Calculated properties

DFT (r2SCAN) run on orthorhombic IrCaO3F in Pca2_1, No. 29 finished: atomic volume = 12.3 Å³/atom
the learned potential PET-OMATPES, at its own relaxed structure and not DFT's run on tetragonal VAuO4 in P4/n, No. 85 finished: equilibrium volume predicted by a machine-learned interatomic potential = 15.45 Å³/atom, MLIP formation energy (MLIP-relaxed structures) = -1.417 eV/atom, ML-potential decomposition energy (negative if stable, all structures relaxed with the same potential) = 21 meV per atom
r²SCAN+U run on CrF3 in P21/c finished: density ρ = 3.81 g/cm3, decomposition energy (negative if stable) = -206 meV per atom [lab value: CrF3 (R-3c): density = 3.8 g/cm³ (288 to 298 K)]
DFT (r2SCAN) run on monoclinic Ga2Mg3O4 in P2_1/m, No. 11 finished: atomic volume = 11.0 Å³/atom
DFT (r2SCAN) run on trigonal Co3Se4 in P-31m, No. 162, (10-11) slab finished: surface energy σ = 0.71 J/m2
r²SCAN+rVV10 run on epsilon-SnAg3 finished: density ρ = 9.95 g/cm3, cohesive energy of the solid = 3.24 eV/atom, D(E_F) = 0.262 per eV per atom [lab value: density = 9.83 g/cm³ (aged filings)]
r²SCAN+U run on Fe2VO5 in Cc finished: density ρ = 4.87 g/cm3, decomposition energy (negative if stable) = 22 meV per atom
DFT (r2SCAN) run on monoclinic HfAlBO5 in P2_1/c, No. 14 finished: atomic volume = 10.1 Å³/atom
DFT (r2SCAN) run on orthorhombic Ga4YN5 in Cmc2_1, No. 36 finished: enthalpy of formation = -0.87 eV/atom
r²SCAN+rVV10 run on triclinic MgSO3·5H2O in P-1, No. 2 finished: atomic volume = 8.4 Å³/atom
r²SCAN+rVV10 run on Ni2Sc2Te5 in C2/m finished: calculated band gap = 0.00 eV
DFT (r2SCAN) run on trigonal RuCo2Mg3 in P-3m1, No. 164, (02-21) slab finished: surface energy σ = 1.17 J/m2
DFT (r2SCAN) run on trigonal InNiC in P3, No. 143 finished: atomic volume = 14.1 Å³/atom
DFT (r2SCAN) run on orthorhombic TlCsO2 in Fdd2, No. 43 finished: magnetic moment = 0.00 μB per atom
DFT (r2SCAN) run on TiTaOs8 in Pm finished: bulk modulus = 348 GPa
r²SCAN+rVV10 run on orthorhombic AgMoAsS in Pmn2_1, No. 31, (011) slab finished: surface energy σ = 1.14 J/m2